DFT results

| Compound | Space group | Functional | Result |
|---|---|---|---|
| ZrGe2O6 | P-31m | r²SCAN | electrons per atom (filled shells, O 2p) 5.0; band centre from the valence band top (filled shells, O 2p) -2.43 eV |
| La2W2N5 | P4/mmm | r²SCAN | elastic constant (C11) 488 GPa; elastic constant (C12) 173 GPa; elastic constant (C13) 103 GPa; elastic constant (C33) 279 GPa; elastic constant (C44) 81.0 GPa; elastic constant (C66) 151 GPa |
| Y4Cu3In | Pmm2 | r²SCAN | nearest neighbours (Cu–Cu) 2.66 Å; nearest neighbours (Cu–In) 2.78 Å; nearest neighbours (Y–Cu) 2.83 Å |
| Pt6Fe5Mn | Cmmm | r²SCAN | net moment 0.00 μB per atom |